{"formula": "SiHMe3 adsorbed on fluorinated rutile SnO2(110), with 4.7 terminal F and 4.7 bridging F per nm²", "case": "coverage 0.78 per nm², intact", "xc": "r2SCAN+rVV10", "remark": "at best metastable, as a reacted form is lower in r2SCAN+rVV10", "shortest bond from adsorbate H to surface Sn [Å]": 2.06, "largest change in Si-H bond length on adsorption [Å]": 0.086, "largest change in Si-C bond length on adsorption [Å]": -0.020}